DFT results

| formula | theory | anti-phase boundary (APB) energy on the primary slip plane [mJ/m²] | energy per unit area of an APB on the cross-slip plane [mJ/m²] | relative lattice constant change Δa/a due to the solute [%] |
|---|---|---|---|---|
| Al3Sc alloyed with 3% Hf occupying Sc sites | VASP (PBEsol), unrelaxed | 713 | 556 | -0.0880 |
| Al3Li alloyed with 3% Ni occupying Al sites | Our DFT code (PBE) | 121 | 58 | -0.783 |